Computed values

We ran ωB97X-D3(BJ) on the gas-phase protolysis Ni(CH2CHCH2)Cp + HCl → NiCpCl + CH3CHCH2 and found that its d(Ni–Cl) of the new bond in the first product is 2.10 Å, its Mayer bond order between the newly bonded Ni and Cl atoms in the first product is 1.02, its Hirshfeld charge of Ni in the first product is 0.26 e, its d(H–C) of the new bond in the second product is 1.10 Å and its Mayer's bond order for the new hydrogen-carbon bond in the second-listed product is 0.96.